Calculated properties

gas-phase reaction Rh(iPr-amd)(CO)2 + NH3 → Rh(NH2)(CO)2 + HiPr-amd, iPr-amd: N,N'-diisopropylacetamidinato by r2SCAN-D4//PBE0-D3(BJ) (remark: not checked against measurements) -> enthalpy change of the reaction at 298 K 135.9 kJ mol⁻¹
gas-phase oxidative addition WCp2 + Si2H6 → W(SiH3)2Cp2 by PW6B95-D3(BJ)//ωB97X-D3(BJ) (remark: the same calculation in ωB97M-V missed its lab check on transition metals' reaction enthalpies; strong spin-orbit coupling is left out) -> ΔH of reaction at 298 K -239.2 kJ mol⁻¹
gas-phase reaction Al(C2H5)I2 → Al(C2H5)I + I by RPBE//PBE0-D3(BJ) (remark: not checked against measurements) -> molar reaction enthalpy at 298 K 300.2 kJ mol⁻¹
gas-phase conversion of HfF$_{4}$ to Hf(NH$_{2}$NH)F$_{3}$ via protonolysis by N$_{2}$H$_{4}$ with release of HF by ωB97M-V//ωB97X-D3(BJ) (remark: this method missed its lab check on transition metals' reaction enthalpies) -> ΔH of reaction at 298 K 58.2 kJ mol⁻¹, Δ$_{r}$G(100 °C, 1 bar) 61.5 kJ mol⁻¹, Δ$_{r}$G(200 °C, 1 bar) 62.3 kJ mol⁻¹, Δ$_{r}$G(300 °C, 1 bar) 62.8 kJ mol⁻¹, Δ$_{r}$G(400 °C, 1 bar) 63.1 kJ mol⁻¹
the gas-phase reaction AlH2(hfac) → AlH2 + hfac, hfac: hexafluoroacetylacetonate by optB88-vdW//PBE0-D3(BJ) (remark: not checked against measurements) -> molar reaction enthalpy at 298 K 556.6 kJ mol⁻¹
abstraction reaction TiCl$_{3}$ + H → TiCl$_{2}$ + HCl in the gas phase by r2SCAN-D4//ωB97X-D3(BJ) (remark: the same calculation in ωB97M-V missed its lab check on transition metals' reaction enthalpies) -> ΔH of reaction at 298 K 27.5 kJ mol⁻¹
gas-phase reaction AlH2(CH3) → AlH2 + CH3 by r2SCAN-D4//PBE0-D3(BJ) (remark: not checked against measurements) -> molar reaction enthalpy at 298 K 318.8 kJ mol⁻¹
gas-phase reaction Al(C2H5)2(MeCp) → Al(MeCp) + CH3CH2CH2CH3 by ωB97M(2)//PBE0-D3(BJ) (remark: not checked against measurements) -> molar reaction enthalpy at 298 K 8.9 kJ mol⁻¹